pyroxmangite (MnSiO3); r2SCAN+U, by a search for non-collinear orders; total magnetic moment allowing for noncollinear order: 0.00 μB per formula unit
InMo3N5 [Cmcm]; r²SCAN; volumetric mass density: 7.81 g cm⁻³; formation energy with respect to competing phases: 110 meV atom⁻¹; atomisation energy per atom: 5.15 eV atom⁻¹; DOS at the Fermi level: 0.06 per eV per atom
MnDySi [P4/nmm]; r²SCAN (remark: 4f levels left out); computed energy gap: 0.00 eV
Sn2NbTe6 [P2], no spin; r2SCAN+rVV10; volumetric mass density: 6.59 g cm⁻³; atomisation energy per atom: 3.49 eV atom⁻¹; DOS at the Fermi level: 0.319 per eV per atom